DFT results

GGA-PBEsol predicts that tetragonal Li3MgAl4 (P-4m2, no. 115) has a lattice constant a of 4.541 Å and a lattice constant c of 6.470 Å. r²SCAN predicts that a Ni(Zn) center in hexagonal Mg5Zn3 (P63/mcm, no. 193) (1 out of 12) has a lattice constant a of 7.907 Å, a lattice constant c of 5.575 Å, a mean distance from the doped site to its 11 nearest neighbours of 2.821 Å and a change in volume per atom of -1.361 %. HSE predicts that rhombohedral CaNiPt3O8 (R-3m, no. 166) has a lattice constant a of 6.142 Å and a lattice constant c of 16.41 Å. r²SCAN gives a K(Li) center in trigonal LiNbO3 (1 out of 8) a lattice constant a of 5.269 Å, a lattice constant c of 13.87 Å, a mean distance from the doped site to its 6 nearest neighbours of 2.522 Å and a change in volume per atom of 5.094 %. r²SCAN predicts that Li substituting for Pd (next to 7 In, 6 Pd and 1 Zn) in Pd6ZnIn5 (C2/m) (1 in 12) has a lattice constant a of 7.952 Å, a lattice constant b of 13.69 Å, a lattice constant c of 4.556 Å, a mean distance from the doped site to its 14 nearest neighbours of 2.990 Å and a change in volume per atom of 0.296 %. GGA-PBEsol predicts that tetragonal YGa6 (P4/nbm, no. 125) has a lattice constant a of 5.863 Å, a lattice constant c of 7.507 Å, a density of 6.528 g/cm³, a mean distance to the nearest neighbour of 2.562 Å and a shortest distance between two atoms of 2.420 Å. Measurements on YGa6 (P4/nbm) find a = 5.947, c = 7.549 Å (Ga6Pu type). r²SCAN gives orthorhombic Nb3CN2 (Cmc21, no. 36) a lattice constant a of 3.014 Å, a lattice constant b of 15.65 Å and a lattice constant c of 5.504 Å. r²SCAN gives a Zn(Al) center (site 1 of 3) in tetragonal TaRh4Al5 (P4/mmm, no. 123) (1 out of 20) a lattice constant a of 2.956 Å, a lattice constant c of 15.86 Å, a mean distance from the doped site to its 8 nearest neighbours of 2.587 Å and a change in volume per atom of -0.053 %. r²SCAN gives SnGe13 (Imm2) a lattice constant a of 4.060 Å, a lattice constant b of 28.43 Å and a lattice constant c of 5.738 Å. GGA-PBEsol gives a Ga(Al) center (next to 3 Co) in rhombohedral CoCuAl3 (R3m, no. 160) (1 out of 21) a lattice constant a of 2.729 Å, a lattice constant c of 31.64 Å, a mean distance from the doped site to its 3 nearest neighbours of 2.431 Å and a change in volume per atom of 0.078 %. r²SCAN predicts that P substituting for Si in Ge7Si (P21/m) (1 in 6) has a lattice constant a of 9.462 Å, a lattice constant b of 4.010 Å, a lattice constant c of 9.453 Å, a mean distance from the doped site to its 4 nearest neighbours of 2.397 Å and a change in volume per atom of -0.062 %. r²SCAN predicts that As substituting for Si (next to 2 Ir, 2 Ni, 2 Pt and 2 Si) in IrPtNi2Si4 (Pm) (6.25% As) has a lattice constant a of 7.879 Å, a lattice constant b of 3.477 Å, a lattice constant c of 7.930 Å, a mean distance from the doped site to its 8 nearest neighbours of 2.561 Å and a change in volume per atom of 0.882 %. r²SCAN gives a Bi(Sn) center in cubic Zr3SnO8 (P-43m, no. 215) (1 out of 4) a lattice constant a of 5.146 Å, a mean distance from the doped site to its 4 nearest neighbours of 2.110 Å and a change in volume per atom of 1.018 %. r²SCAN gives an Au(Ni) center in inverse spinel NiFe2O4 (Imma, no. 74) (1 out of 4) (remark: doubtful: two programs disagree under PBEsol) a lattice constant a of 5.933 Å and a change in volume per atom of 2.989 %. r²SCAN gives a Mn(Rh) center (site 1 of 2) in tetragonal La8Rh5Co (I-4, no. 82) (1 out of 10) a lattice constant a of 8.974 Å, a lattice constant c of 9.009 Å, a mean distance from the doped site to its 4 nearest neighbours of 3.003 Å and a change in volume per atom of 1.226 %. r²SCAN gives F substituting for O in Cs4PtO4 (I4/m) (1 in 16) a lattice constant a of 8.595 Å, a lattice constant c of 5.967 Å, a mean distance from the doped site to its nearest neighbour of 2.198 Å and a change in volume per atom of 0.182 %. r²SCAN predicts that a Bi(Se) center in hexagonal YSeF (P63/mmc, no. 194) (1 out of 18) has a lattice constant a of 3.981 Å, a lattice constant c of 8.112 Å, a mean distance from the doped site to its 12 nearest neighbours of 3.147 Å and a change in volume per atom of 1.393 %. r²SCAN gives trigonal BaPb2S3 (P-3m1, no. 164) a lattice constant a of 4.340 Å and a lattice constant c of 10.58 Å. r2SCAN+D3(BJ) gives rhombohedral LuHCl (R-3m, no. 166) a lattice constant a of 3.609 Å, a lattice constant c of 26.87 Å, a density of 6.950 g/cm³, a mean distance to the nearest neighbour of 2.298 Å and a mean spacing of the layers of 8.955 Å. HSE predicts that a Se(O) center (site 6 of 6) in monoclinic Ca2LaNbO6 (Pc, no. 7) (1 out of 24) has a lattice constant a of 5.687 Å, a lattice constant b of 6.011 Å, a lattice constant c of 9.980 Å, a mean distance from the doped site to its nearest neighbour of 2.561 Å and a change in volume per atom of 3.627 %. r²SCAN gives a S(O) center in antiperovskite Sr3SnO (1 out of 7) a lattice constant a of 5.215 Å, a mean distance from the doped site to its 6 nearest neighbours of 2.789 Å and a change in volume per atom of 4.025 %. r²SCAN predicts that Ru substituting for Rh in VRh2Ga (P4/mmm) (1 in 16) (remark: doubtful: the cells may differ in a second way, such as a distortion that only some of them made, so their differences needn't come from the stated change) has a lattice constant a of 2.828 Å, a lattice constant c of 6.741 Å, a mean distance from the doped site to its 12 nearest neighbours of 2.713 Å and a change in volume per atom of 0.070 %. r²SCAN predicts that triclinic In5GaP6 (P1, no. 1) has a lattice constant a of 5.831 Å, a lattice constant b of 7.135 Å and a lattice constant c of 8.242 Å. r²SCAN gives Sc5SnBi4 (I4/m) a lattice constant a of 9.470 Å, a lattice constant c of 5.988 Å, a density of 7.295 g/cm³, a mean distance to the nearest neighbour of 2.969 Å and a shortest distance between two atoms of 2.944 Å.